We ran r²SCAN on hexagonal Cu3Ge2Sc3Si (#189) and found that its mean imaginary dielectric constant ε₂ due to interband transitions at wavelengths of 800 to 2500 nm is 25.
When Sc9Ga3O2 (P-3m1) is calculated with r²SCAN, the average Bader volume of Sc is 13.3 Å3, the average Bader volume of Ga is 33.9 Å3 and the average Bader volume of O is 11.9 Å3.
When Tl4HoTm3S8 (R-3m) is calculated with r2SCAN+rVV10, the shortest Tm–S bond length is 2.70 Å, the shortest Ho–S bond length is 2.72 Å and the shortest Tl–S bond length is 3.19 Å.
We ran r²SCAN on monoclinic Se3TiZr (#12) and found that its net magnetic moment μ is 0.00 μ_B/atom.
We ran r²SCAN on tetragonal MoTa6 (#139) and found that its mean atoms-in-molecules (AIM) charge on Ta is 0.10 e and its mean atoms-in-molecules (AIM) charge on Mo is -0.59 e.
When orthorhombic CuPuSe3Tl (#63) is calculated with r2SCAN+rVV10 shifted to the HSE06 gap, the calculated blueshift of the absorption onset from the bandgap is 0.72 eV, the direct optical absorption onset E_onset at 10 μm⁻¹ is 1.45 eV, the optical absorption coefficient for vertical transitions at a wavelength of 589 nm is 32 per μm and the theoretical maximum power conversion efficiency of a 0.5 μm thick solar cell from direct absorption is 10.0 %.
When monoclinic Ga2In3 (#15) is calculated with r²SCAN, the Ga 4p orbital occupancy per atom is 2.1 and the centre of gravity of the occupied Ga 4p states with respect to the Fermi energy is -3.42 eV.
When cubic perovskite O3PbV is calculated with r2SCAN+U, the logarithmic derivative of the magnetic moment with respect to volume is 0.93 and the incompressibility K is 198 GPa.
We ran r²SCAN on YSc2Pt2In3 (Amm2) and found that its volume is 21.3 Å^3/atom.
We ran r²SCAN on double perovskite HoO6SbSr2 and found that its O 2p orbital occupancy per atom is 5.1 and its occupied O 2p band centre relative to the VBM is -1.50 eV.
When Ag2Cr3TaS8 (P2221) is calculated with r²SCAN, the DOS at E_F with SOC is 0.12 per eV per atom.
We ran r²SCAN on FeNiRh2Pt (P21/m) and found that its ρλ along the worst axis is 22.5 ×10⁻¹⁶ Ω m².